crystal & system & method & remark & lower limit of log10 of the uptake rate on Mo(110) over that on H-terminated SiC (400 °C) & lower limit of log10 of the uptake rate on Mo(110) over that on H-terminated SiC (550 °C) & upper limit of log10 of the uptake rate on Mo(110) over that on H-terminated SiC (400 °C) & upper limit of log10 of the uptake rate on Mo(110) over that on H-terminated SiC (550 °C) \\
\hline
bare Mo(110) versus 4H-SiC(0001), with one H on each top Si atom & initial uptake of MoO2Cl2 with no inhibitor, partial pressure of the precursor: 10 Pa & transition-state theory on r2SCAN+rVV10 (no better than guessing on published processes) & this method missed its lab check on sticking probabilities; first steps on ideal surfaces, not a film's selectivity; the limits are for a further step that takes 1 s or no time; this approach missed its lab check on selectivity; uptake on Mo(110) may be too high & 11.3 & 10.1 & 12.4 & 13.2 \\